We ran vdW-DF-cx on Li at the Cu position in Ir₇Cu in Fm3̄m, no. 225 (1 in 4) and found that its density of states within about 0.4 eV of the Fermi energy is 1.090 states/eV per atom.